First-principles data

With ωB97X-D3(BJ), we obtain for the entrance-channel complex of the gas-phase WO(OH)2F2 + H2O → WO(OH)3F + HF protolysis (singlet) a length of the W–F bond that is cleaved in the reaction of 1.90 angstrom, a Mayer bond order of the W–F bond broken in the reaction of 0.94, a length of the H–O bond that is cleaved in the reaction of 0.97 angstrom, a Mayer bond order of the H–O bond broken in the reaction of 0.96, a d(W–O) for the bond formed by the reaction of 2.42 angstrom and a MBO(W–O) for the bond formed during the reaction of 0.26.